Simulation summary

When Cu<sub>4</sub>KSe<sub>3</sub> [No. 123] is calculated with r²SCAN, the electron–phonon mass-enhancement parameter λ is 0.31, the share of the total EPC constant due to the three lowest-frequency phonon branches is 46 %, the superconducting critical temperature T<sub>c</sub> is 0.00 K, the superconducting critical temperature T<sub>c</sub> (anisotropic calculation) is 0.00 K, the γ (with electron-phonon mass enhancement) is 9.4 mJ/(K² mol of formula units) and the density of states at the Fermi level for both spins is 0.38 per eV per atom.
When Ca<sub>2</sub>CdPt<sub>2</sub> [No. 71] is calculated with r²SCAN, the electron–phonon mass-enhancement parameter λ is 0.25, the share of the total EPC constant due to the three lowest-frequency phonon branches is 35 %, the superconducting critical temperature T<sub>c</sub> is 0.00 K, the superconducting critical temperature T<sub>c</sub> (anisotropic calculation) is 0.00 K, the γ (with electron-phonon mass enhancement) is 5.9 mJ/(K² mol of formula units) and the density of states at the Fermi level for both spins is 0.40 per eV per atom.